Computed values

* reaction Ru(CO)4* → Ru(CO)3* + CO* on Al-terminated RuAl(100) whose surface already holds 7.4 CO per nm², 1.07 nm² cell: harmonic transition-state theory on r2SCAN+rVV10//rev-vdW-DF2 (remark: the same calculation in rev-vdW-DF2 missed its lab check on clean surfaces' barriers; may be too fast, as any rise to the separated fragments isn't counted) log10 of the reactive sticking coefficient at 300 °C, neglecting site blocking by the layer 0.0
* a-SiOCN (11 at.% H, Si40O40N18C10H14 supercell), reaction Si-C + HBr → Si-Br + H-C of one molecule with one Si-C bond, at one 1.86 Å bond picked as typical, with the attacked Si bonded to 2 O, 1 N and 1 C, and the leaving C to 2 H and 2 Si at angles of 109°, 110° and 112° to the bond: rev-vdW-DF2 on r2SCAN+rVV10 geometries (remark: not checked against measurements; the glass is a bond-switching model) energy of the pre-reaction complex relative to the gas-phase molecule and the bare glass -0.60 eV
* clean Si(001)-2×1, strained by +1.5% in its plane, neutral As atom on Si's site, 2.44 nm² cell: HSE06-D3(BJ)//r2SCAN+rVV10 (remark: a carrier lies partly on the slab's underside; its electronic state is in doubt; its k-points omit Γ, so the gap may be too wide; the reference's carrier lies at the surface, so it depends on that one's depth) theoretical gap of the thin slab with its surface states with As in the second atomic layer 0.35 eV, E_HOMO of the slab with As in the second atomic layer, referenced to the vacuum level -5.01 eV, LUMO of the slab with As in the second atomic layer vs. vacuum -4.66 eV, theoretical gap of the thin slab with its surface states (with As in the third atomic layer (between the dimer rows)) 0.13 eV, highest occupied level of the slab (with As in the third atomic layer (between the dimer rows), relative to vacuum) -4.86 eV, lowest unoccupied level of the slab (with As in the third atomic layer (between the dimer rows), relative to vacuum) -4.73 eV
* wurtzite gallium(III) nitride (P63mc, #186), F_N-B_Ga associate, charge +1, spin 1/2, about C1 symmetry, nucleus: Ga with 4 N at 1.93 to 1.96 Å, 3.15 Å from the atom with the most spin: HSE06 (remark: this charge is never the stable one; the isotropic part lacks core polarization) gallium-69 hyperfine parameter along the principal axis of weakest coupling 83.9 MHz, ⁶⁹Ga principal hyperfine coupling constant (second largest in magnitude) 84.2 MHz, largest-magnitude principal value of the ⁶⁹Ga hyperfine tensor 94.8 MHz
* HfO2(-111) (monoclinic, hydroxylated, 2.3 terminal OH nm⁻² + 2.3 bridging OH nm⁻²), C atom (in C5CrO5; bonded to O and Cr; C-O 1.15 Å, C-Cr 1.84 Å) of the adsorbed product of the step Cr(CO)6 → Cr(CO)5* + CO, coverage 0.76 per nm²: PBEsol ΔSCF on r2SCAN+rVV10 geometries (remark: not checked against measurements; the product may have lower forms; less sure, as electrons probably drifted into a level that the hole pulls down) binding-energy shift ΔEb of the C 1s photoemission peak, taking C attached to both O and Cr in gas-phase Cr(CO)6 as zero -1.79 eV
* alpha-quartz silicon dioxide, H_i-Al_Si associate, net spin 0 μB at charge 0 and 1 μB at charge -1: HISS (remark: one charge is never the lowest (negative U)) mass-weighted atomic displacement between the relaxed 0 and -1 charge states 3.95 amu^½ Å, max. atomic displacement, 0/-1 1.48 angstrom
* amorphous Ga-Zn oxide (Ga:Zn = 1:2), O atom (bonded to 2 Ga and 1 Zn; 3.38 Å from the defect) at an O vacancy holding two H (charge +2; as one H on metal and a hydroxyl; the missing O was bonded to 1 Ga and 3 Zn; nearest metals Zn at 1.7 Å, Zn at 2.0 Å, Zn at 2.9 Å, Ga at 3.0 Å and Zn at 3.1 Å): HSE06 on r2SCAN geometries (remark: such values missed their lab check; a learned potential made the glass; includes a lasting rearrangement of the glass; the sign means little, as η is near 1) NQCC C_Q for ¹⁷O 4.85 MHz
* corundum (aluminium oxide), V_O-F_O associate, net spin 1 μB at charge +2 and 0 μB at charge +1: r²SCAN (remark: the pair isn't bound at some charges; such energies were too low in their lab check) Eem for electron capture at q = +2 (vertical, if radiative) 2.68 eV, vertical excitation energy from the defect level to the CBM, initial charge state +1 5.91 eV, vertical emission energy for radiative capture of a hole by the defect in charge state +1 1.24 eV, vertical hole photoionization energy of the defect in charge state +2 4.47 eV
* Si (Fd-3m), interstitial V at the Lomer edge dislocation, Burgers vector 1/2⟨110⟩, line along ⟨110⟩, glide plane (001), core structure: 5/7 ring, one defect per 15.4 Å of line: r²SCAN (remark: not checked against measurements; the crystal between the cell's cores is strongly sheared) (+2/+1) transition level above the bulk valence band maximum for the defect at the dislocation core 0.26 eV, (+1/0) transition level above the bulk valence band maximum for the defect at the dislocation core 0.28 eV, charge transition level ε(+2/+1) in the bulk, relative to the VBM 0.21 eV, charge transition level ε(+1/0) in the bulk, relative to the VBM 0.57 eV
* reaction CO* → C* + O* on Al/Cu-terminated η2-CuAl(001) (axes b < c < a): optB88-vdW//rev-vdW-DF2 (remark: the same calculation in rev-vdW-DF2 missed its lab check; the surface itself rearranges) activation energy (Ea) relative to the adsorbed reactant state 0.79 eV, energy of the activated complex relative to the reactant in the gas phase -0.01 eV
* BN (F-43m), Er on B's site, with the pure elements as reservoirs: rev-vdW-DF2 with HSE06 band edges (remark: not converged with the cell's size; the guest's 4f shell is frozen; not checked against measurements) ΔHf (EF = E_VBM + Eg/2) 9.50 eV, q minimizing the formation energy E_f(q) at EF = Eg/2 above the VBM 0.00 e
* cation-deficient wurtzite Zn0.67Mg0.33O with 2.08% of cation sites vacant to compensate La on 4.17% of cation sites, stress-free, one quasi-random Zn29Mg16La2O48 cell: HSE06 (remark: the same calculation in r2SCAN+rVV10 missed its lab check) ε∞,⊥ 3.35, ε∞ parallel to c 3.40
* vanadium on Mo's site beside O on Se's site in free-standing monolayer 2H-MoSe2: r2SCAN+rVV10 (remark: a lower bound, as the guest's own compounds aren't counted; not checked against measurements) formation energy in the neutral charge state (Mo-rich, bcc V and O2 gas as the V and O reservoirs) -2.64 eV, formation energy in the neutral charge state (Se-rich, bcc V and O2 gas as the V and O reservoirs) -3.66 eV
* hcp-Ru Σ7 (0001) twist GB with Al at the boundary, substituting for Ru, 2.26 solute atoms per nm²: r²SCAN nearest-neighbor Al-Ru distance (shortest) 2.57 angstrom, QTAIM (Bader) atomic charge of the Al solute 1.94 e, increase in normal expansion over the pure, solute-free grain boundary 0.01 angstrom
* amorphous HfO2 capacitor with TiN(111) electrodes and 5.2 excess O atoms per nm², mean line of the regular O atoms 3 to 5.5 Å from the metal in the amorphous HfO2 in a stack: LAK ΔSCF on r2SCAN geometries (remark: one small model of the interface; the stack has a lower, rebuilt form; the oxide's binding energies are probably too high) O 1s CEBE (zero at EF, scale calibrated to one measured line) 531.87 eV
* individual Pd atom on the (100) surface of Cu: r2SCAN+rVV10 (remark: this method missed its lab check on barriers) ΔE_hop, easy direction 0.742 eV, adatom–substrate atom exchange barrier 0.951 eV
* V_Ga + 3H complex near the amorphous SiO2/amorphous InGaZnO4 interface, 2.6 Å into the amorphous InGaZnO4 from interface 1: HSE06 (remark: one site in one model; the passivant doesn't stay bonded at the defect) integrated spin density in charge state +4 0.00 μ_B
* clean GaAs(111)B-2×2, reaction HCl(g) → Cl* + H* (dissociative adsorption) at two atoms of one trimer (bare As and bare As), 1.66 nm² cell: transition-state theory on rev-vdW-DF2//r2SCAN+rVV10 (remark: r2SCAN+rVV10 missed its lab check on barriers; a lower path may exist) log10(rate/s⁻¹) per free site from the gas at 1 Torr, 400 °C -4.1, log10(rate/s⁻¹) per free site from the gas at 1 Torr, 550 °C -2.7, log10(rate/s⁻¹) per free site from the gas at 1 Torr, 700 °C -1.7, common logarithm of the rate constant in s⁻¹ for the adsorbed reactant to cross the barrier at 400 °C 3.0, common logarithm of the rate constant in s⁻¹ for the adsorbed reactant to cross the barrier at 550 °C 4.7, common logarithm of the rate constant in s⁻¹ for the adsorbed reactant to cross the barrier at 700 °C 5.9
* cubic Y2O3 (Ia-3), interstitial H next to interstitial H, charge -1, spin 1/2, about C3 symmetry: r2SCAN on HSE06 geometries (remark: this charge is never the stable one) spin population summed over all H atoms 0.59 electrons, spin population summed over all O atoms 0.41 electrons, spin population summed over all Y atoms 0.00 electrons
* amorphous In-Zn oxide (In:Zn = 1:1), O atom (bonded to 2 In and 2 Zn; 3.75 Å from the defect) at an O vacancy with one H 2.2 Å away (charge -1; as H on metal; the missing O was bonded to 2 In and 1 Zn; the metals nearest to the vacant site are Zn at 1.7 Å, In at 1.7 Å, In at 1.9 Å, Zn at 3.1 Å and Zn at 3.5 Å): r²SCAN (remark: such values missed their lab check; a learned potential made the glass; it may ionize in a larger cell; metals trap two of the electrons, and in HSE06 such forms are almost never as stable as charge +1) NQCC C_Q for ¹⁷O -2.44 MHz, EFG asymmetry parameter η 0.37
* the reaction Zr(CH3O)(MeCp)2(CH3)* → Zr(MeCp)2(CH3)* + CH3O* on Al-terminated D023-ZrAl3(110): optB88-vdW//rev-vdW-DF2 (remark: this method puts whole depositions too far uphill) reaction energy with each species adsorbed separately -0.52 eV
* rutile SnO2 (P42/mnm), In on Sn's site, charge 0, spin 1/2, about Cs symmetry, nucleus: In with 6 O at 2.09 to 2.29 Å, part of the defect, 2.29 Å from the atom with the most spin: PBEsol on HSE06 geometries (remark: the isotropic part lacks core polarization) A_iso(¹¹⁵In) -52.0 MHz, anisotropic ¹¹⁵In hyperfine interaction constant b (A∥ = a + 2b) -1.00 MHz
* reaction NbCp2* + H* → Nb(Cp)* + CpH* on Si-terminated NbSi2(10-12): harmonic transition-state theory on rev-vdW-DF2 (remark: this method missed its lab check on barriers; a lower path, on which other bonds change too, may exist; the barrier may be far too high, as the path may not begin at the reactant's lowest pose; the path's real top is probably higher; only an estimate, as no saddle converged) base-10 logarithm of the per-site reverse rate constant in s⁻¹ at 300 °C and unit coverages -8.9
* amorphous InGaZnO4 with 6.9 OH/nm², band of the umbrella of CH3 bonded to N (mixed with the antisymmetric deformation of CH3 bonded to Si; 2 modes per cell) at the reacting site before the step O-H* + O-SiMe2(NMe2)* → (O)2SiMe2* + HNMe2 (earlier: SiMe2(NMe2)2 binds at O-H and loses NMe2 as HNMe2), 1.2 nm² cell: PBEsol (remark: not checked against measurements; one small patch, and a learned potential made the glass; rough, from few k-points) per-cell infrared absorption intensity summed over x and y in the surface plane 5.3 km/mol
* TiN(111) terminated by a full O layer occupying the next N lattice sites, with one O in three bearing H, reaction O-H* + Si2Cl6 → O-Si(SiCl3)Cl2* + HCl (first ligand exchange; SiCl3 = trichlorosilyl), 0.93 nm² cell: transition-state theory on RPBE//r2SCAN+rVV10 (remark: r2SCAN+rVV10 missed its lab check on barriers) log10(rate/s⁻¹) per free site from the gas at 1 Torr, 100 °C -24.4, log10(rate/s⁻¹) per free site from the gas at 1 Torr, 200 °C -19.4, log10(rate/s⁻¹) per free site from the gas at 1 Torr, 300 °C -16.1, log10(rate/s⁻¹) per free site from the gas at 1 Torr, 400 °C -13.8
* rhombohedral bismuth triselenide (R-3m, #166), point defect B_Se, on the 3a site with 6 Bi neighbours at a mean 3.07 Å: HSE06 (remark: spin-orbit coupling matters here, and is left out; a charge may not be stable; this method missed its lab check) transition level (-3/+3) above Ev 0.81 eV, transition level (-3/+3) below Ec 0.03 eV
* initial complex formed between Zr(CH3O)3Cl and CH3OH in the gas phase before protolytic cleavage to Zr(CH3O)4 and HCl, singlet: PBE0-D3(BJ)//ωB97X-D3(BJ) (remark: not checked against measurements) H − H(separated reactants) at 298 K -49.9 kJ mol⁻¹
* amorphous SiOₓ with x = 1.75 (modelled as Si40O70), reaction Si-Si + H2 → Si-H + H-Si of one molecule with one Si-Si bond, at one 2.37 Å bond picked for a low transition state and for a low product, with the attacked Si bonded to 3 O and 1 Si, and the leaving Si to 3 O and 1 Si at angles of 107°, 110° and 112° to the bond, before the molecule comes: r2SCAN+rVV10 (remark: the glass is a bond-switching model) Bader effective charge of the Si being attacked 2.45 e, net Bader charge on the departing Si 2.54 e
* ZnO (P63mc), wurtzite structure, under a constant hydrostatic tension of 2 GPa, in tension along [0001], other stresses relaxed, stress and strain counted from the hydrostatic state: r²SCAN true stress at 15% elongation 24.7 GPa, true stress at 15.6% elongation 24.6 GPa, true stress at 16.2% elongation 24.6 GPa, true stress at 17.5% elongation 11.9 GPa
* molybdenum (Im-3m, #229), Si-Cl complex formed by replacing two Mo atoms with one Si and one Cl, 108-site supercell, 3.58 Å apart, on lattice sites 3.15 Å apart, sharing no host neighbours: r²SCAN (remark: this method missed its lab check on indium's pairs in Cu and Ag; may not be converged with the k-mesh) binding energy Eb (positive values indicate an attractive interaction) -0.069 eV
* AlP (F-43m) at 6.25% Si occupancy of the Al site (1.5×10²¹ Si atoms per cm³), periodic array of neutral dopants, at the undoped r2SCAN lattice, site symmetry -43m: r²SCAN (remark: not checked against measurements) average Si nearest-neighbor distance 2.296 angstrom, deviation of the silicon position from the ideal site 0.00 angstrom, average bond length of the replaced host atom before doping 2.372 angstrom
* Rh (Fm-3m), randomly placed Ti atoms on Rh sites, 5.8 per 100 lattice sites: PBEsol root-mean-square displacement of atoms from their ideal lattice positions 0.03 angstrom, largest principal strain against the perfect crystal at equal volume, in any cell, uncertain by up to 2 points 0.1 %